Relaxed structures from a DFT study of C on Si's site near the interface of nitrided SiO2 on 4H-SiC(11-20)

They can include metastable forms and reference structures, such as a clean host or a free molecule. Learned potentials proposed many of the starting structures, and made any amorphous part.

A periodic cell (C69H4N12O60Si106, charge +2), relaxed in r2SCAN:
251
Lattice="10.6618 0 0 0 10.0772 0 0.2082 1.0451 27.3764" pbc="T T T"
Si 2.636 0.167 0.589
C 2.727 2.126 0.564
Si 0.953 2.873 0.627
Si 8.017 0.398 0.715
Si 9.952 5.374 0.676
Si 6.196 7.815 0.704
C 6.303 9.687 0.706
Si 6.269 2.851 0.776
Si 4.59 5.282 0.772
Si 0.942 7.842 0.773
N 7.853 2.146 0.917
N 0.877 4.636 0.862
N 6.214 4.602 0.904
N 4.628 7.033 0.922
N 10.015 7.128 0.934
N 1.007 9.6 0.862
C 0.043 2.121 2.137
C 8.937 4.659 2.129
C 3.618 9.656 2.135
Si 0.076 0.234 2.168
Si 5.374 0.263 2.194
C 5.349 2.144 2.25
Si 3.584 2.739 2.195
Si 8.913 2.769 2.171
C 3.586 4.637 2.224
Si 1.824 5.264 2.201
Si 7.167 5.279 2.195
C 1.878 7.147 2.232
C 7.201 7.168 2.166
Si 3.648 7.753 2.208
Si 8.965 7.805 2.175
C 8.961 9.697 2.167
Si 2.723 0.215 3.708
Si 8.062 0.248 3.728
C 2.699 2.113 3.733
Si 0.923 2.74 3.717
Si 9.827 5.254 3.72
Si 6.294 7.8 3.732
C 0.94 9.678 3.75
C 6.282 9.689 3.737
C 8.061 2.142 3.755
Si 6.271 2.766 3.76
C 0.941 4.633 3.754
C 6.288 4.659 3.765
Si 4.497 5.269 3.758
C 4.518 7.171 3.778
C 9.848 7.16 3.76
Si 0.972 7.791 3.755
Si 0.062 0.231 5.279
Si 5.393 0.248 5.269
C 0.05 2.118 5.277
C 5.387 2.143 5.3
Si 3.602 2.75 5.275
Si 8.937 2.727 5.29
C 3.617 4.64 5.299
C 8.933 4.62 5.269
Si 1.836 5.251 5.282
Si 7.167 5.276 5.288
C 1.863 7.154 5.293
C 7.179 7.174 5.287
Si 3.656 7.802 5.308
Si 8.921 7.819 5.269
C 3.614 9.685 5.276
C 8.942 9.684 5.287
C 9.935 7.1 6.652
C 2.716 2.131 6.826
C 8.054 2.092 6.849
Si 0.936 2.726 6.818
Si 6.278 2.761 6.836
C 0.955 4.618 6.827
C 6.297 4.674 6.847
Si 9.845 5.227 6.789
Si 4.509 5.278 6.832
Si 0.986 7.816 6.83
Si 6.333 7.83 6.834
C 0.942 9.682 6.835
C 6.266 9.694 6.82
Si 2.726 10.323 6.819
Si 8.042 10.263 6.835
C 4.553 7.176 6.861
C 8.95 4.634 8.337
C 5.374 2.148 8.36
C 10.691 2.091 8.362
Si 8.937 2.739 8.362
Si 3.596 2.768 8.365
C 3.608 4.656 8.362
Si 1.83 5.276 8.355
Si 7.216 5.313 8.369
C 1.843 7.176 8.352
C 7.399 7.277 8.383
Si 3.627 7.812 8.37
C 8.923 9.455 8.393
C 3.605 9.697 8.367
Si 5.376 10.337 8.352
Si 10.71 10.262 8.391
C 8.763 7.939 8.669
C 9.696 7.276 9.697
C 8.045 2.13 9.899
C 2.699 2.156 9.912
Si 0.91 2.76 9.902
Si 6.262 2.777 9.886
C 0.911 4.675 9.884
C 6.289 4.678 9.887
Si 4.501 5.286 9.891
Si 9.786 5.308 9.856
C 4.529 7.186 9.89
Si 0.921 7.833 9.855
Si 6.289 7.837 9.922
C 0.947 9.698 9.932
C 6.271 9.704 9.884
Si 2.721 10.337 9.914
Si 8.034 10.32 9.935
C 10.7 2.144 11.443
C 5.379 2.17 11.418
C 3.614 4.677 11.425
C 8.92 4.667 11.42
Si 1.82 5.279 11.42
Si 7.143 5.296 11.445
C 1.813 7.187 11.376
C 7.171 7.197 11.419
Si 3.62 7.817 11.441
Si 8.929 7.838 11.436
C 8.938 9.708 11.443
Si 5.386 10.349 11.429
Si 3.582 2.784 11.46
Si 8.921 2.76 11.461
C 3.605 9.711 11.454
Si 10.722 10.329 11.492
Si 9.843 5.292 12.948
C 9.885 7.183 12.908
C 8.019 2.149 13.035
C 2.666 2.162 13.038
Si 0.891 2.737 13.019
Si 6.245 2.789 12.985
C 0.929 4.64 12.966
C 6.262 4.679 13.011
Si 4.473 5.304 12.997
C 4.538 7.189 13.001
Si 0.994 7.809 12.962
Si 6.302 7.82 12.994
C 6.29 9.71 12.951
Si 8.061 10.326 13.032
Si 2.705 10.356 13.017
C 0.948 9.692 13.076
N 2.009 7.119 14.212
N 10.573 2.019 14.323
N 5.222 2.157 14.252
N 3.487 4.641 14.301
N 7.321 7.153 14.265
N 9.014 9.593 14.336
Si 1.881 5.384 14.409
Si 8.929 7.836 14.428
Si 5.347 10.475 14.392
Si 8.993 2.787 14.545
Si 3.641 2.889 14.484
C 8.999 4.689 14.532
Si 7.237 5.389 14.474
Si 3.581 7.837 14.486
C 3.648 9.703 14.486
Si 10.607 10.345 14.585
H 3.143 10.054 15.397
O 6.369 10.126 15.575
O 0.92 5.165 15.718
O 9.671 7.128 15.702
H 8.4 2.288 15.802
O 6.454 4.936 15.801
Si 9.984 5.515 15.919
O 4.181 7.31 15.888
O 3.139 2.528 15.996
O 0.448 9.895 16.079
O 4.151 4.679 17.112
Si 5.732 5.048 17.236
Si 6.393 10.015 17.169
Si 3.328 3.324 17.429
O 9.524 5.083 17.398
Si 4.627 7.594 17.425
O 5.117 9.123 17.583
O 7.767 9.325 17.589
Si 0.533 9.973 17.73
O 6.401 1.415 17.764
O 5.836 6.57 17.752
O 0.379 1.45 18.102
O 1.887 3.579 18.075
O 6.407 3.995 18.242
O 1.959 9.445 18.272
O 3.402 7.33 18.435
O 4.217 2.507 18.514
O 10.074 9.138 18.559
Si 5.828 2.563 18.723
Si 0.925 2.662 19.008
Si 9.856 5.029 18.99
Si 8.522 9.277 19.017
O 0.422 6.042 19.31
Si 2.744 8.499 19.342
O 10.294 3.535 19.419
O 7.88 8.021 19.8
O 8.598 5.493 19.902
O 8.265 10.59 19.937
O 3.967 9.273 20.053
O 6.31 2.325 20.226
O 1.786 2.151 20.268
O 1.78 7.903 20.496
Si 0.654 6.781 20.741
Si 8.423 6.862 20.777
Si 7.209 1.198 20.969
O 9.894 7.395 21.233
Si 4.564 9.766 21.469
O 6.148 10.139 21.456
Si 2.342 1.82 21.736
O 3.737 1.027 21.803
O 1.035 5.7 21.892
O 7.46 6.622 22.042
O 8.057 1.949 22.13
O 1.176 0.954 22.469
O 4.3 8.587 22.547
O 2.646 3.15 22.616
O 9.685 4.104 22.645
O 7.005 4.209 22.948
Si 8.329 3.268 23.04
Si 0.186 5.143 23.158
Si 6.837 5.786 23.296
O 5.302 6.299 23.565
Si 4.941 7.876 23.841
O 10.186 6.353 23.977
O 6.393 8.529 24.067
Si 1.024 10.83 24.063
Si 2.316 3.377 24.181
O 1.209 4.533 24.245
O 10.138 10.704 24.444
O 1.904 9.571 24.532
O 8.591 2.782 24.576
O 7.688 5.979 24.677
O 1.655 2.044 24.82
O 7.562 10.519 25.047
O 3.603 3.732 25.084
Si 9.098 6.653 25.105
O 4.015 8.21 25.148
O 8.894 8.254 25.06
Si 8.902 1.327 25.191
Si 7.438 8.927 25.198
Si 2.853 9.158 25.763
Si 4.047 3.987 26.603
O 9.536 6.128 26.586
O 6.919 8.385 26.634
O 3.396 10.475 26.625
O 9.185 1.314 26.788
O 5.598 3.467 26.835
H 0.406 3.609 26.778
O 4.112 5.614 26.85
O 1.895 8.358 26.81
H 5.975 11.076 27.187

A periodic cell (C69H4N12O60Si106, charge +1, net moment 1 μB), relaxed in r2SCAN:
251
Lattice="10.6618 0 0 0 10.0772 0 0.2082 1.0451 27.3764" pbc="T T T"
Si 2.63 0.172 0.595
C 2.719 2.133 0.565
Si 0.944 2.884 0.634
Si 8.015 0.403 0.726
Si 9.944 5.391 0.688
Si 6.196 7.819 0.713
C 6.301 9.693 0.706
Si 6.264 2.858 0.782
Si 4.583 5.29 0.778
Si 0.931 7.845 0.781
N 7.849 2.154 0.921
N 0.869 4.646 0.863
N 6.207 4.61 0.906
N 4.622 7.041 0.921
N 10.007 7.138 0.935
N 1.001 9.607 0.862
C 0.037 2.131 2.139
C 8.93 4.673 2.138
C 3.614 9.662 2.134
Si 0.071 0.242 2.173
Si 5.371 0.268 2.197
Si 3.576 2.747 2.199
Si 8.907 2.782 2.18
C 3.577 4.645 2.226
Si 1.813 5.276 2.207
Si 7.159 5.289 2.201
C 1.869 7.157 2.237
C 7.2 7.176 2.166
Si 3.64 7.757 2.213
Si 8.975 7.803 2.208
C 8.958 9.704 2.168
C 5.343 2.151 2.25
Si 2.718 0.22 3.711
Si 8.065 0.253 3.736
C 2.691 2.12 3.732
Si 0.913 2.754 3.721
Si 9.816 5.284 3.739
Si 6.291 7.804 3.736
C 0.936 9.688 3.749
C 6.281 9.695 3.733
C 8.059 2.157 3.761
Si 6.263 2.772 3.764
C 0.931 4.645 3.758
C 6.279 4.665 3.766
Si 4.485 5.278 3.764
C 4.506 7.178 3.781
C 9.829 7.183 3.801
Si 0.955 7.796 3.77
Si 0.058 0.24 5.283
Si 5.394 0.243 5.273
C 0.045 2.133 5.278
C 5.378 2.14 5.297
Si 3.59 2.756 5.277
Si 8.932 2.76 5.301
C 3.6 4.646 5.3
C 8.938 4.659 5.295
Si 1.813 5.273 5.294
Si 7.158 5.289 5.29
C 1.819 7.17 5.32
C 7.172 7.18 5.276
Si 3.622 7.798 5.312
Si 8.938 7.81 5.339
C 3.61 9.687 5.273
C 8.941 9.689 5.279
C 2.706 2.136 6.824
C 8.052 2.102 6.844
Si 0.919 2.755 6.821
Si 6.271 2.759 6.83
C 0.924 4.653 6.834
C 6.287 4.658 6.838
Si 4.501 5.277 6.831
C 4.539 7.171 6.849
Si 6.334 7.807 6.829
C 0.944 9.684 6.829
C 6.275 9.686 6.813
Si 2.72 10.32 6.817
Si 8.065 10.27 6.832
Si 9.802 5.309 6.853
Si 0.917 7.805 6.859
C 9.734 7.24 6.995
C 7.373 7.237 8.345
Si 5.391 10.321 8.349
C 5.376 2.136 8.354
C 10.695 2.098 8.359
Si 8.93 2.74 8.367
Si 3.594 2.761 8.365
C 3.607 4.647 8.361
C 8.939 4.617 8.356
Si 1.826 5.281 8.358
Si 7.202 5.309 8.358
C 1.85 7.173 8.352
Si 3.629 7.802 8.366
C 8.957 7.804 8.357
C 8.946 9.477 8.355
C 3.609 9.69 8.358
Si 10.706 10.269 8.373
C 9.74 7.237 9.708
C 2.705 2.138 9.909
C 8.05 2.101 9.892
Si 0.916 2.75 9.899
Si 6.271 2.76 9.881
C 0.925 4.65 9.885
C 6.289 4.659 9.883
Si 4.506 5.28 9.889
Si 9.8 5.302 9.86
C 4.546 7.175 9.881
Si 0.926 7.803 9.855
Si 6.34 7.807 9.867
C 0.949 9.682 9.919
C 6.28 9.686 9.874
Si 2.724 10.319 9.907
Si 8.068 10.27 9.884
C 10.706 2.126 11.437
C 5.385 2.151 11.412
Si 8.922 2.74 11.448
C 8.927 4.645 11.419
C 3.621 4.66 11.422
Si 1.827 5.265 11.416
Si 7.152 5.287 11.432
C 1.834 7.171 11.378
C 7.181 7.182 11.408
Si 3.638 7.798 11.428
Si 8.957 7.807 11.367
C 3.614 9.695 11.446
C 8.944 9.689 11.432
Si 5.404 10.325 11.411
Si 3.59 2.767 11.453
Si 10.722 10.307 11.476
Si 9.846 5.279 12.937
C 9.893 7.166 12.892
C 6.297 9.693 12.943
C 2.672 2.144 13.032
C 8.024 2.128 13.026
Si 0.895 2.719 13.008
Si 6.253 2.772 12.974
C 0.935 4.623 12.962
C 6.269 4.662 13.004
Si 4.483 5.29 12.99
C 4.551 7.173 12.998
Si 1 7.787 12.951
Si 6.321 7.8 12.967
Si 2.712 10.337 13.004
Si 8.073 10.3 13.004
C 0.956 9.674 13.068
N 5.229 2.141 14.247
N 2.016 7.103 14.212
N 10.579 2.001 14.317
N 3.495 4.624 14.299
N 7.331 7.136 14.255
N 9.02 9.574 14.325
Si 1.886 5.368 14.4
Si 8.944 7.813 14.399
Si 5.356 10.455 14.373
Si 8.997 2.767 14.53
Si 3.648 2.873 14.471
C 9.004 4.67 14.528
Si 7.245 5.377 14.459
Si 3.59 7.82 14.472
C 3.656 9.686 14.476
Si 10.607 10.326 14.567
H 3.149 10.039 15.385
O 6.366 10.111 15.572
O 0.926 5.148 15.715
O 9.676 7.112 15.692
H 8.408 2.27 15.791
O 6.461 4.927 15.794
Si 9.989 5.501 15.903
O 4.18 7.306 15.89
O 3.146 2.517 15.991
O 0.446 9.889 16.076
O 4.155 4.673 17.111
Si 5.738 5.042 17.222
Si 6.396 10.008 17.16
Si 3.333 3.316 17.415
O 9.534 5.078 17.393
Si 4.633 7.587 17.419
O 5.127 9.114 17.596
O 7.772 9.325 17.589
O 5.84 6.56 17.75
Si 0.534 9.965 17.718
O 6.406 1.407 17.762
O 0.388 1.44 18.109
O 1.895 3.572 18.073
O 6.41 3.99 18.237
O 1.959 9.431 18.264
O 3.417 7.325 18.446
O 4.22 2.499 18.506
O 10.078 9.136 18.563
Si 5.83 2.558 18.712
Si 0.933 2.658 19.004
Si 9.863 5.025 18.981
Si 8.525 9.275 19.013
O 0.43 6.036 19.312
Si 2.746 8.496 19.338
O 10.302 3.532 19.417
O 7.884 8.019 19.798
O 8.607 5.49 19.899
O 8.267 10.585 19.941
O 3.956 9.287 20.055
O 6.309 2.323 20.218
O 1.792 2.154 20.272
O 1.785 7.899 20.496
Si 0.658 6.778 20.74
Si 8.427 6.859 20.771
Si 7.207 1.199 20.964
O 9.897 7.393 21.23
Si 4.561 9.771 21.47
O 6.145 10.142 21.455
Si 2.342 1.825 21.741
O 3.737 1.032 21.816
O 1.035 5.703 21.898
O 7.462 6.621 22.037
O 8.053 1.956 22.124
O 1.175 0.96 22.473
O 4.298 8.588 22.543
O 2.644 3.156 22.622
O 9.68 4.111 22.644
O 7 4.214 22.946
Si 8.324 3.273 23.038
Si 0.18 5.149 23.162
Si 6.837 5.792 23.295
O 5.302 6.306 23.561
Si 4.938 7.882 23.843
O 10.181 6.359 23.981
O 6.39 8.535 24.064
Si 1.021 10.835 24.068
Si 2.314 3.383 24.188
O 1.202 4.535 24.247
O 10.134 10.714 24.444
O 1.901 9.576 24.533
O 8.585 2.787 24.572
O 7.687 5.983 24.674
O 1.653 2.049 24.822
O 7.559 10.524 25.037
O 3.6 3.742 25.088
Si 9.095 6.658 25.115
O 4.007 8.217 25.144
O 8.887 8.258 25.057
Si 8.896 1.334 25.195
Si 7.432 8.933 25.201
Si 2.847 9.165 25.771
Si 4.042 3.995 26.613
O 9.53 6.132 26.591
O 6.907 8.394 26.631
O 3.39 10.485 26.622
O 9.176 1.325 26.788
O 5.593 3.476 26.835
H 0.403 3.618 26.781
O 1.887 8.366 26.811
O 4.107 5.622 26.851
H 5.973 11.081 27.188

A periodic cell (C69H4N12O60Si106, charge -2), relaxed in r2SCAN:
251
Lattice="10.6618 0 0 0 10.0772 0 0.2082 1.0451 27.3764" pbc="T T T"
Si 2.656 0.156 0.618
C 2.742 2.116 0.57
Si 8.033 0.387 0.742
Si 0.965 2.864 0.653
Si 9.973 5.369 0.687
Si 6.215 7.8 0.723
C 6.321 9.674 0.705
Si 6.285 2.837 0.794
N 0.899 4.627 0.85
Si 4.607 5.271 0.791
Si 0.958 7.821 0.774
N 1.027 9.588 0.846
N 7.872 2.137 0.904
N 6.231 4.59 0.895
N 4.64 7.024 0.9
N 10.03 7.122 0.856
C 0.06 2.109 2.136
C 8.955 4.648 2.116
C 7.232 7.154 2.139
C 3.64 9.642 2.131
C 8.984 9.684 2.149
Si 0.097 0.217 2.183
Si 5.398 0.245 2.216
C 5.366 2.13 2.249
Si 3.603 2.731 2.221
Si 8.929 2.76 2.188
C 3.603 4.626 2.225
Si 1.837 5.256 2.217
Si 7.188 5.268 2.205
C 1.899 7.136 2.211
Si 3.669 7.734 2.221
Si 9.008 7.78 2.164
Si 2.738 0.199 3.728
C 2.713 2.102 3.733
C 8.081 2.123 3.748
Si 0.935 2.737 3.74
Si 9.838 5.274 3.743
C 9.85 7.171 3.7
Si 6.337 7.782 3.746
C 0.96 9.666 3.74
C 6.307 9.675 3.731
Si 8.092 0.221 3.75
Si 6.295 2.752 3.776
C 0.954 4.629 3.753
C 6.308 4.646 3.759
Si 4.521 5.261 3.776
C 4.56 7.161 3.761
Si 0.983 7.766 3.767
Si 0.069 0.209 5.295
Si 5.421 0.226 5.288
C 0.063 2.107 5.274
C 5.404 2.126 5.296
Si 3.619 2.74 5.291
Si 8.95 2.731 5.303
C 3.63 4.628 5.297
C 8.947 4.608 5.265
Si 1.846 5.266 5.304
Si 7.194 5.274 5.301
C 1.92 7.159 5.274
C 7.212 7.165 5.274
Si 3.678 7.781 5.303
Si 9.011 7.755 5.305
C 3.643 9.673 5.269
C 8.962 9.658 5.275
C 9.958 7.083 6.646
C 2.725 2.113 6.821
C 8.066 2.087 6.844
Si 0.943 2.73 6.826
Si 6.298 2.755 6.84
C 0.963 4.605 6.827
C 6.304 4.657 6.842
Si 4.527 5.274 6.839
Si 9.861 5.312 6.79
Si 0.935 7.755 6.795
C 0.958 9.659 6.822
C 6.292 9.678 6.824
Si 2.722 10.295 6.818
C 4.57 7.167 6.854
Si 6.375 7.795 6.856
Si 8.088 10.241 6.857
C 8.952 4.635 8.332
Si 1.829 5.28 8.349
C 1.85 7.17 8.337
C 5.38 2.141 8.356
C 10.691 2.087 8.355
Si 8.931 2.75 8.376
Si 3.606 2.761 8.361
C 3.612 4.648 8.363
Si 7.227 5.342 8.366
C 7.313 7.263 8.418
Si 3.624 7.794 8.37
C 8.907 9.534 8.424
C 3.609 9.686 8.359
Si 10.674 10.241 8.362
Si 5.385 10.322 8.357
C 8.567 8.076 9.007
Si 9.786 5.34 9.84
C 9.713 7.258 9.793
Si 0.879 7.798 9.826
C 2.695 2.143 9.905
C 8.027 2.128 9.914
Si 0.905 2.757 9.885
Si 6.27 2.779 9.886
C 0.91 4.659 9.881
C 6.277 4.675 9.888
Si 4.503 5.304 9.89
C 4.513 7.193 9.912
Si 6.339 7.844 9.899
C 0.93 9.684 9.918
C 6.238 9.719 9.9
Si 2.702 10.317 9.894
Si 8.037 10.259 9.909
Si 8.89 7.854 11.344
C 10.687 2.142 11.434
C 5.361 2.17 11.424
Si 3.574 2.782 11.441
Si 8.899 2.766 11.439
C 3.598 4.672 11.427
C 8.909 4.667 11.424
Si 1.804 5.282 11.403
Si 7.134 5.306 11.432
C 1.788 7.184 11.383
Si 3.592 7.807 11.42
Si 5.369 10.343 11.408
C 7.136 7.184 11.453
C 3.582 9.708 11.456
C 8.924 9.73 11.476
Si 10.691 10.32 11.463
Si 9.819 5.316 12.926
C 9.848 7.193 12.942
Si 0.948 7.798 12.944
C 7.995 2.15 13.042
C 2.641 2.157 13.033
Si 0.866 2.738 12.992
Si 6.227 2.789 12.975
C 0.905 4.64 12.964
C 6.239 4.673 13.019
Si 4.455 5.305 12.983
C 4.515 7.186 13.012
Si 6.287 7.81 12.976
C 6.266 9.711 12.959
Si 2.677 10.346 12.992
Si 8.05 10.321 13.01
C 0.927 9.689 13.074
N 1.977 7.121 14.225
N 10.554 2.021 14.322
N 5.197 2.159 14.262
N 3.465 4.64 14.311
N 7.287 7.158 14.297
Si 3.615 2.888 14.449
Si 1.852 5.386 14.386
Si 7.22 5.398 14.448
Si 8.913 7.83 14.415
N 8.981 9.598 14.367
Si 5.316 10.473 14.359
Si 8.969 2.786 14.521
C 8.976 4.687 14.531
Si 3.55 7.835 14.457
C 3.622 9.7 14.48
Si 10.572 10.342 14.542
H 3.106 10.057 15.381
O 6.31 10.144 15.59
O 0.898 5.169 15.722
O 9.614 7.128 15.749
H 8.401 2.303 15.803
O 6.454 4.93 15.808
Si 9.957 5.519 15.886
O 4.137 7.335 15.904
O 3.119 2.534 15.993
O 0.428 9.923 16.079
O 4.138 4.694 17.134
Si 5.724 5.058 17.214
Si 6.37 10.021 17.159
Si 3.318 3.331 17.397
O 9.53 5.066 17.396
Si 4.613 7.601 17.412
O 5.116 9.122 17.635
O 7.748 9.334 17.589
Si 0.517 9.985 17.699
O 6.402 1.405 17.807
O 5.818 6.574 17.76
O 0.381 1.45 18.148
O 1.891 3.59 18.09
O 6.386 4.011 18.252
O 1.938 9.444 18.267
O 4.202 2.511 18.501
O 3.414 7.34 18.471
O 10.066 9.157 18.566
Si 5.809 2.576 18.712
Si 0.937 2.674 19.017
Si 9.868 5.036 18.966
Si 8.512 9.292 18.999
O 0.43 6.057 19.305
Si 2.733 8.519 19.334
O 10.315 3.556 19.448
O 7.884 8.039 19.806
O 8.617 5.505 19.898
O 8.255 10.604 19.932
O 3.925 9.332 20.062
O 6.287 2.35 20.229
O 1.806 2.176 20.288
O 1.781 7.918 20.504
Si 0.657 6.792 20.733
Si 8.432 6.873 20.765
Si 7.197 1.221 20.95
O 9.9 7.409 21.23
O 6.14 10.159 21.444
Si 4.556 9.786 21.471
O 3.745 1.047 21.848
Si 2.349 1.843 21.757
O 1.036 5.71 21.886
O 7.469 6.626 22.03
O 8.055 1.969 22.108
O 1.18 0.974 22.476
O 4.319 8.582 22.523
O 2.654 3.172 22.636
O 9.697 4.107 22.64
O 7.016 4.221 22.937
Si 8.337 3.275 23.037
Si 0.189 5.156 23.159
Si 6.852 5.799 23.295
O 5.313 6.307 23.546
Si 4.956 7.887 23.835
O 10.175 6.367 23.956
O 6.414 8.528 24.039
Si 1.032 10.844 24.077
Si 2.326 3.399 24.209
O 1.22 4.56 24.241
O 10.142 10.713 24.43
O 1.936 9.598 24.52
O 8.597 2.78 24.561
O 7.701 5.983 24.667
O 1.641 2.07 24.82
O 8.896 8.255 25.044
O 7.57 10.52 24.992
O 3.614 3.74 25.097
Si 9.112 6.656 25.125
O 4.025 8.23 25.119
Si 8.903 1.326 25.198
Si 7.44 8.932 25.199
Si 2.872 9.178 25.778
Si 4.059 3.98 26.64
O 9.565 6.102 26.567
O 6.904 8.396 26.61
O 3.416 10.495 26.607
O 9.177 1.303 26.775
O 5.614 3.461 26.83
H 0.44 3.601 26.785
O 4.133 5.61 26.846
O 1.911 8.36 26.78
H 5.986 11.071 27.197
